Q: What does vdW-DF2 give for ZnPdLa<sub>4</sub> in P4/mcc?
A: The density of states within about 0.4 eV of the Fermi level is 1.347 states/eV per atom.

Task: estimate the r2SCAN+rVV10 result for Fe<sub>6</sub>BGe<sub>2</sub> in P-62m.
Answer: density of states within about 0.4 eV of the Fermi level 0.451 states/eV per atom, spin polarisation near the Fermi level -62.26 % and largest spin moment on one atom 2.553 μB

Q: What does DFT (PBEsol) give for a neutral V-on-Mn antisite in TaVMn2Ir2Al2 in P-4m2 (32-atom cell)?
A: The density of states within about 0.4 eV of the Fermi level is 0.369 states/eV per atom, the spin polarisation near the Fermi level is -25.47 %, the net spin moment of the cell is 2.187 μB and the largest spin moment on one atom is 1.411 μB.

Q: What does BEEF-vdW give for a Cd<sub>Al</sub> center (next to 6 Al, 2 Pt and 6 Rh) in Al<sub>6</sub>PtRh<sub>5</sub> in C2/m (1 in 18)?
A: The density of states within about 0.4 eV of the Fermi level is 0.354 states/eV per atom.

Task: estimate the HSEsol result for a Pd<sub>Al</sub> center in G-phase Al<sub>12</sub>Mn (1 in 24).
Answer: density of states within about 0.4 eV of the Fermi level 0.286 states/eV per atom

Q: What does hybrid DFT (HSE06) give for an Au<sub>i</sub><sup>0</sup> center in In<sub>3</sub>AuCo in P3m1 (30-atom cell) (remark: doubtful: the average over energy may be far from the value at the Fermi level itself, and can even change the other way)?
A: The density of states within about 0.4 eV of the Fermi level is 0.281 states/eV per atom.

Q: What does DFT (r2SCAN) give for a Zr<sub>Fe</sub> center (4-fold site) in triiron tetraoxide in Fd-3m (16.7% Zr)?
A: The density of states within about 0.4 eV of the Fermi level is 0.515 states/eV per atom, the spin polarisation near the Fermi level is -100 %, the net spin moment of the cell is 22 μB and the largest spin moment on one atom is 3.805 μB.

Task: estimate the GAM result for a Ni<sub>Fe</sub> center in ZnFeY<sub>2</sub>C in P4/mmm (1 in 6).
Answer: density of states within about 0.4 eV of the Fermi level 0.539 states/eV per atom

Q: What does rev-vdW-DF2 give for a Nb<sub>Zr</sub> center (site 3 of 3) in Zr<sub>3</sub>SSe<sub>3</sub>Te<sub>2</sub> in P3m1 (1 in 12)?
A: The density of states within about 0.4 eV of the Fermi level is 0.342 states/eV per atom.

Task: estimate the HSE12 result for a neutral H interstitial in Y3GeTe2 in P-3m1 (24-atom cell).
Answer: density of states within about 0.4 eV of the Fermi level 0.251 states/eV per atom

Q: What does HSE12s give for GaIr<sub>6</sub>Ru in P4/mmm?
A: The density of states within about 0.4 eV of the Fermi level is 0.439 states/eV per atom.

Q: What does HISS give for Au<sub>2</sub>Ti in I4/mmm?
A: The density of states within about 0.4 eV of the Fermi level is 0.244 states/eV per atom, the spin polarisation near the Fermi level is 3.07 % and the largest spin moment on one atom is 0.930 μB.

Q: What does HSE12s give for a Va<sub>C</sub><sup>0</sup> center in Ti<sub>6</sub>CO<sub>2</sub> in Pnnm (36-atom cell)?
A: The density of states within about 0.4 eV of the Fermi level is 0.441 states/eV per atom.

Task: estimate the DFT (PBEsol) result for Sr4Mg3 in Cmmm.
Answer: density of states within about 0.4 eV of the Fermi level 1.075 states/eV per atom

Task: estimate the HISS result for a Pb<sub>Bi</sub> center in Ni<sub>2</sub>InBiO<sub>6</sub> in R3 (1 in 4).
Answer: density of states within about 0.4 eV of the Fermi level 0.067 states/eV per atom, spin polarisation near the Fermi level 100 %, net spin moment of the cell 15 μB and largest spin moment on one atom 1.768 μB

Q: What does DFT (r2SCAN) give for a Va<sub>Pt</sub><sup>0</sup> center (site 1 of 4) in InZn<sub>2</sub>Pt<sub>9</sub> in P4/mmm (24-atom cell)?
A: The density of states within about 0.4 eV of the Fermi level is 0.749 states/eV per atom.

Task: estimate the DFT (r2SCAN) result for a S<sub>Se</sub> center in Sc<sub>4</sub>Sb<sub>3</sub>Se in Pmm2 (1 in 4).
Answer: density of states within about 0.4 eV of the Fermi level 0.376 states/eV per atom

Task: estimate the TM result for a Cl<sub>Se</sub> center (next to 3 Cr and 1 Mn) in MnCr<sub>4</sub>AgSe<sub>8</sub> in I-4m2 (1 in 16).
Answer: density of states within about 0.4 eV of the Fermi level 0.208 states/eV per atom, spin polarisation near the Fermi level 85.17 %, net spin moment of the cell 33 μB and largest spin moment on one atom 4.281 μB

Q: What does OFR2 give for a Pt<sub>Ni</sub> center (site 3 of 3) in Ni<sub>5</sub>Pd in P-3m1 (5% Pt)?
A: The density of states within about 0.4 eV of the Fermi level is 1.344 states/eV per atom, the spin polarisation near the Fermi level is -66.50 %, the net spin moment of the cell is 14.45 μB and the largest spin moment on one atom is 0.757 μB.

Q: What does r2SCAN+D3(BJ) give for a Zn<sub>Al</sub> center in AlGa<sub>3</sub>Ca in I4mm (1 in 9) (remark: doubtful)?
A: The density of states within about 0.4 eV of the Fermi level is 0.223 states/eV per atom.

Q: What does hybrid DFT (HSE06) give for a Cl<sub>S</sub> center (site 1 of 2) in ordered ScSe<sub>0.25</sub>S<sub>0.75</sub> in Cmmm (1 in 12)?
A: The density of states within about 0.4 eV of the Fermi level is 0.381 states/eV per atom.

Q: What does hybrid DFT (HSE06) give for a neutral Cl vacancy in Cs2TlMnCl6 in Fm-3m (40-atom cell)?
A: The density of states within about 0.4 eV of the Fermi level is 0.084 states/eV per atom, the spin polarisation near the Fermi level is 86.81 %, the net spin moment of the cell is 17 μB and the largest spin moment on one atom is 4.404 μB.

Q: What does AM05 give for Rh<sub>4</sub>LaMg in F-43m?
A: The density of states within about 0.4 eV of the Fermi level is 1.017 states/eV per atom.

Q: What does DFT (r2SCAN) give for a Ti<sub>Cr</sub><sup>0</sup> center in CrTiN in P4/nmm (24-atom cell)?
A: The density of states within about 0.4 eV of the Fermi level is 0.530 states/eV per atom.

Task: estimate the DFT (r2SCAN) result for W substituting for Sc in ScTe2 in C2/m (1 in 10).
Answer: density of states within about 0.4 eV of the Fermi level 0.300 states/eV per atom

Q: What does HISS give for BiLa<sub>4</sub>As<sub>2</sub> in P2<sub>1</sub>/m?
A: The density of states within about 0.4 eV of the Fermi level is 0.597 states/eV per atom.

Task: estimate the N12 result for a S<sub>O</sub> center (site 1 of 4) in W<sub>2</sub>MgO<sub>6</sub> in Pmn2<sub>1</sub> (1 in 24).
Answer: density of states within about 0.4 eV of the Fermi level 0.347 states/eV per atom

Q: What does DFT (PBEsol) give for a Ni<sub>Ru</sub><sup>0</sup> center in CuNi<sub>6</sub>Ru in P4/mmm (32-atom cell)?
A: The density of states within about 0.4 eV of the Fermi level is 1.518 states/eV per atom, the spin polarisation near the Fermi level is -21.05 %, the net spin moment of the cell is 9.376 μB and the largest spin moment on one atom is 0.661 μB.

Task: estimate the optB88-vdW result for Mg3Pd2Au4Zn3 in Imm2.
Answer: density of states within about 0.4 eV of the Fermi level 0.288 states/eV per atom

Q: What does HSEsol give for a H<sub>i</sub><sup>0</sup> center in CuBaSi in P4/nmm (24-atom cell)?
A: The density of states within about 0.4 eV of the Fermi level is 0.424 states/eV per atom.

Task: estimate the DFT (PBEsol) result for Ni<sub>4</sub>ZrP<sub>2</sub> in P4<sub>2</sub>/mnm.
Answer: density of states within about 0.4 eV of the Fermi level 0.693 states/eV per atom

Q: What does hybrid DFT (HSE06) give for a Mg<sub>Sc</sub> center (11-fold site) in AuIr<sub>2</sub>Sc<sub>4</sub> in R-3m (1 in 16)?
A: The density of states within about 0.4 eV of the Fermi level is 0.471 states/eV per atom.